Simulation summary

We ran r2SCAN on the terbium ruthenium oxide TbRuO4 [P21/c] and found that its average volume per atom is 12.0 A^3/atom.

We ran PBEsol on the tantalum chromium aluminum carbide Ta12CrAl5C6 [P-62m] and found that its maximum local moment m_max is 1.16 μ_B, its spontaneous magnetization is 0.03 T, its absolute value of the spin polarization at E_F is 15 % and its ferromagnetic stabilization energy relative to the lowest competing magnetic order is 4 meV per magnetic atom.

We ran HSE06 on CF-type monocalcium aluminate and found that its calculated minimum direct band gap is 6.75 eV.

When TiMnH [P4/nmm] is calculated with r2SCAN, the maximum local moment m_max is 3.43 μ_B and the ferromagnetic stabilization energy relative to the lowest competing magnetic order is -86 meV per magnetic atom.

We ran PBEsol on the tantalum manganese carbide Ta3Mn3C [Fd-3m] and found that its enthalpy of formation is -0.37 eV atom⁻¹.

We ran r2SCAN+U+rVV10 on TiSbO2 [P-3m1] and found that its magnetic moment per atom is 0.00 μB per atom.

We ran r2SCAN+U on lithium iron arsenate [I-4] and found that its enthalpy of formation is -1.72 eV atom⁻¹.

When the scandium zirconium tantalum carbide Sc2Zr2Ta7C9 [R-3m] is calculated with r2SCAN, the modulus of elasticity in shear is 178 GPa and the Young's modulus of elasticity is 434 GPa.

When Sn2(PO4)F [P21/c] is calculated with r2SCAN+rVV10, the ρ is 4.38 g cm⁻³, the formation energy ΔE_cp relative to the most competing phases is 14 meV/atom and the crystal binding energy relative to isolated atoms is 4.94 eV atom⁻¹.

When NaRu2O4F2 [P42/mnm] is calculated with r2SCAN, the average volume per atom is 11.4 A^3/atom.

When the Ba-Sc-Rh-Bi compound Ba3ScRhBi4 [Cm] is calculated with r2SCAN, the enthalpy of formation is -0.94 eV atom⁻¹.

We ran r2SCAN on YCrCoSi2 [P4/nmm] and found that its magnetic moment per atom is 0.00 μB per atom.